Calculated properties

r2SCAN meta-GGA gives aluminum at an interstitial site (Al(i)) in Mo2C [#60] (remark: not checked against measurements) a solution energy of Al relative to bulk Al of 4.48 eV. r2SCAN meta-GGA predicts that an additional sodium atom in the amorphous ZnSnO3 matrix (q = +1, E_F = E_g/2 above the VBM, average of the lowest-energy sites of all cells) (remark: not checked against measurements; a learned potential made the glass) has a solution energy relative to bulk Na of -2.84 eV and an E_sol (ref. free Na atom) of -3.92 eV. HSE06 on r²SCAN geometries gives an extra Zn atom in organosilicate glass (SiCOH) with one methyl group to each Si (charge 0, mean over cells' lowest sites) (remark: not checked against measurements; the glass is a bond-switching model) an E_sol (ref. free Zn atom) of 0.17 eV. RPBE on rescaled r²SCAN geometries predicts that F trapped at a vacancy of Ni in NiSi [Pnma] (F next to 2 Si, including the vacancy's formation, F taken from F2 gas, removed Ni referred to the pure element) (remark: not checked against measurements) has a dissolution energy neglecting zero-point vibrations of 1.04 eV and a solution energy including r2SCAN zero-point energy of 1.06 eV.